Computed values

- ReFeNi2 [Pmmm]: r²SCAN heat of formation 0.0 eV/atom
- VTe2 [Pnnm]: r²SCAN+rVV10 heat of formation -0.5 eV/atom